Simulation summary

tantalum pentoxide (Ta2O5) (No. 65), P substituting for O (P_O) (site 1 of 3), x_P = 10% by r²SCAN (remark: doubtful) → net spin magnetization integrated over the cell 0.158 Bohr magnetons, largest local magnetic moment (spin contribution) 0.040 Bohr magnetons
GaAl5P6 (No. 156), neutral Al-site vacancy (V_Al) (site 3 of 5), 36-atom simulation cell by PBE+D3 (remark: doubtful) → net spin magnetization integrated over the cell 1.022 Bohr magnetons
Sc2InN3 (No. 164), neutral N self-interstitial (N_i), 24-atom supercell under +3% (0001) biaxial strain ({111} of the parent cubic lattice) by DFT-LDA → net spin magnetization integrated over the cell 1 Bohr magnetons, largest local magnetic moment (spin contribution) 0.164 Bohr magnetons
hafnium oxysulfide (HfOS) (No. 198), neutral Hf-site vacancy (V_Hf), 24-atom simulation cell by GGA-PBE → net spin magnetization integrated over the cell 0.099 Bohr magnetons, largest local magnetic moment (spin contribution) 0.039 Bohr magnetons
antimony telluride (Sb2Te3), P substituting for Te (P_Te) (3-fold site) in a sheet, x_P = 8.33% by GGA-PBE (remark: doubtful) → net spin magnetization integrated over the cell 0.118 Bohr magnetons, largest local magnetic moment (spin contribution) 0.009 Bohr magnetons
cubic perovskite barium manganite, neutral O self-interstitial (O_i), 40-atom simulation cell by r²SCAN → net spin magnetization integrated over the cell 0.000 Bohr magnetons, largest local magnetic moment (spin contribution) 2.366 Bohr magnetons
HfO2 (P42/nmc), neutral Hf vacancy, 24-atom cell by AM05 → net spin magnetization integrated over the cell 4 Bohr magnetons, largest local magnetic moment (spin contribution) 0.664 Bohr magnetons
ZrTiN2I2 (Pmm2), Se substituting for I (3-fold site), 1 in 8 by PBE+D3(BJ) (remark: doubtful) → net spin magnetization integrated over the cell 0.108 Bohr magnetons, largest local magnetic moment (spin contribution) 0.030 Bohr magnetons